Calculated properties

| compound | symmetry | system | theory | remark | result |
|---|---|---|---|---|---|
| Tm6CoBi2 | P-62m | (0001) surface, ending in Tm3Co over Tm3Bi2 and, on the other side, ending in Tm3Bi2 over Tm3Co | r2SCAN+rVV10 | - | avg. surface energy γ$_s$ 1.27 J/m²; mean direction-averaged surface stress (tensile positive) 0.7 N/m |
| boron nitride | - | migration of the Mo interstitial, hexagonal, +2 charge state, unpaired electrons: 2 | RPA+ on HSE06's orbitals | this method missed its lab check | migration barrier in the (0 0 1) plane 1.59 eV |